DFT results

PET-MAD (a learned potential) predicts that the O/Ni(1 ML)/Co/Ni(111) system subjected to +5% strain has an adsorption energy of oxygen at a coverage of 1/4 ML of -3.66 eV, a ΔE_ads(O, 1/4 → 1/2 ML) of -2.99 eV, a ΔE_ads(O, 1/2 → 1 ML) of -1.54 eV and a surface-normal vibrational wavenumber of O at 1/4 ML of 472 cm^-1.